Task: estimate the HSE result for Lu1 S4 V1 in C2/c.
Answer: volume 19.5 Å³ per atom

Task: estimate the LDA result for Ag1 F6 S1 in Fm-3m.
Answer: volume 16.0 Å³ per atom

Q: What does PET-OMat-S (machine-learned potential) give for Al2 Rh1 Ru2 Ti1 in P4mm?
A: The volume is 14.0 Å³ per atom.

Task: estimate the TM result for Ac1 In1 Se2 in R-3m.
Answer: volume 33.1 Å³ per atom